[r²SCAN] F1 N2 Rb2 in C2/m: hole band mass in a direction inclined at 2° to [100] = 0.72 m0, hole mass along the b-axis = 2.2 m0, effective hole mass along a direction tilted 2° from the normal to the a–b plane = 37 m0
[r²SCAN] Na1 S1 Se1 Tb1 in R3m: hole effective mass m_h* in the (001) plane = 0.61 m0, m_h* (∥ c) = 4.2 m0
[r²SCAN] C2 Sc1 Se2 Y3 in P3m1: hole effective mass m_h* in the (001) plane = 0.39 m0, m_h* (∥ c) = 0.38 m0
[r²SCAN] Li2SnSiS4 in Cm: hole mass along the b-axis = 0.27 m0, valence-band hole effective mass at an angle of 5° to the reciprocal axis a* = 0.69 m0, hole effective mass at 5° from the c axis = 5.9 m0
[r²SCAN] B4 La1 O12 Tl3 in R32: hole effective mass m_h* in the (001) plane = 2.3 m0, m_h* (∥ c) = 6.0 m0
[r²SCAN+rVV10] Cl4 Hf1 in P2/c: hole effective mass at 3° from [101] = 1.7 m0, hole mass along the b-axis = 1.8 m0, hole effective mass at 4° from [10−1] = 44 m0
[r²SCAN] Cu3 F3 Mo1 O3 in R3: hole effective mass m_h* in the (001) plane = 21 m0, m_h* (∥ c) = 20 m0
[r²SCAN] Cu1 O3 Ra1 Sr1 in C2/m: hole mass along the b-axis = 0.26 m0, valence-band hole effective mass at an angle of 17° to the reciprocal axis a* = 12 m0
[r²SCAN] Al6 Ba2 O11 in Pnnm: hole effective mass along [100] = 11 m0, m_h* (∥ c) = 45 m0
[r²SCAN+rVV10] In1 Li1 P2 Se6 in C2: hole mass along the b-axis = 0.54 m0, hole band mass in a direction inclined at 5° to [100] = 0.55 m0, effective hole mass along a direction tilted 5° from the normal to the a–b plane = 4.0 m0
[r²SCAN+rVV10] Ce1 Rb3 S6 U2 in C2/m: hole effective mass along [100] = 1.8 m0, hole mass along the b-axis = 1.8 m0, hole effective mass m_h* normal to the (001) plane = 42 m0
[r²SCAN+U] Li4Fe2SiO7 in P-1: hole effective mass at 9° from [1−10] = 1.2 m0, effective hole mass along a direction tilted 5° from the normal to the a–b plane = 2.5 m0, hole effective mass at 8° from [110] = 18 m0
[r²SCAN+rVV10] C34H30N4O2 in P-1: hole effective mass at 11° from [1−1−1] = 3.1 m0, hole effective mass at 14° from [11−1] = 5.5 m0, hole effective mass at 25° from [101] = 16 m0
[r²SCAN+rVV10] Pa1 Se6 Sr2 Tl3 in C2/m: effective hole mass along a direction tilted 9° from the normal to the a–b plane = 0.37 m0, hole band mass in a direction inclined at 9° to [100] = 0.84 m0, hole mass along the b-axis = 0.88 m0
[r²SCAN+rVV10] Bi3 O2 S3 in I4/mmm: hole effective mass m_h* in the (001) plane = 0.72 m0
[r²SCAN] Li4Pb3O8 in R-3m: hole effective mass m_h* in the (001) plane = 2.0 m0, m_h* (∥ c) = 5.7 m0
[r²SCAN] K2Te4O9 in P21/c: hole mass along the b-axis = 2.0 m0, hole effective mass at 2° from the c axis = 2.9 m0, valence-band hole effective mass at an angle of 2° to the reciprocal axis a* = 34 m0
[r²SCAN] Li2PbTiO4 in Pmn21: m_h* (∥ c) = 0.92 m0, hole effective mass along [100] = 1.3 m0, hole mass along the b-axis = 13 m0
[r²SCAN] TlMnCrS3 in P21/m: hole mass along the b-axis = 0.46 m0, hole band mass in a direction inclined at 2° to [100] = 48 m0
[r²SCAN] Li4Zn(NH2)6 in C2221: hole mass along the b-axis = 1.3 m0, m_h* (∥ c) = 5.2 m0, hole effective mass along [100] = 8.9 m0
[r²SCAN+rVV10] K3 Sc2 Se6 Y1 in C2/m: hole effective mass along [100] = 0.46 m0, hole mass along the b-axis = 0.46 m0, hole effective mass m_h* normal to the (001) plane = 3.4 m0
[r²SCAN+U] Cr1 O8 P2 Y1 in P-3m1: hole effective mass m_h* in the (001) plane = 4.7 m0
[r²SCAN+rVV10] Na1 Np2 S6 Tl3 in C2/m: hole effective mass at 7° from the c axis = 0.56 m0, hole mass along the b-axis = 1.8 m0, valence-band hole effective mass at an angle of 7° to the reciprocal axis a* = 3.4 m0
[r²SCAN+rVV10] Ag1 Br6 In1 Na2 in R3: hole effective mass m_h* in the (001) plane = 3.0 m0, m_h* (∥ c) = 1.7 m0
[r²SCAN+rVV10] C22H24N2O18 in P-1: hole effective mass at 20° from [01−1] = 26 m0
[r²SCAN+U] AgNi(CO3)2 in C2/c: hole effective mass at 6° from the c axis = 2.0 m0, valence-band hole effective mass at an angle of 6° to the reciprocal axis a* = 7.5 m0, hole mass along the b-axis = 9.7 m0
[r²SCAN+rVV10] KAuNpSe3 in Cmcm: hole effective mass along [100] = 0.46 m0, m_h* (∥ c) = 1.5 m0, hole mass along the b-axis = 30 m0
[r²SCAN+rVV10] Ag2 S2 Se1 Te1 in Cc: hole mass along the b-axis = 0.77 m0, hole effective mass at 2° from [101] = 1.6 m0, hole effective mass at 8° from [10−1] = 2.9 m0
[r²SCAN] Ac1 Cr2 K1 O8 in P-3m1: hole effective mass m_h* in the (001) plane = 3.3 m0, m_h* (∥ c) = 19 m0
[r²SCAN+U] Co1 La2 O6 Pd1 in R-3: hole effective mass m_h* in the (001) plane = 1.7 m0, m_h* (∥ c) = 2.1 m0
[r²SCAN+rVV10] AuSO4 in Pbca: hole effective mass along [100] = 4.9 m0, m_h* (∥ c) = 7.7 m0, hole mass along the b-axis = 28 m0
[r²SCAN+rVV10] C12H13N3O4 in Cc: m_h* (∥ c) = 3.2 m0